Computed values

1. wurtzite AlN (P63mc), C on Al's site, charge +1: r2SCAN on-site force constant of C (softest direction) 21.5 eV/Å², on-site force constant of C (intermediate direction) 21.5 eV/Å², on-site force constant of C (stiffest direction) 23.4 eV/Å²
2. AlAs, C replacing Al, in the q = +1 charge state: HSE06 on-site force constant of C (in any direction) 12.5 eV/Å²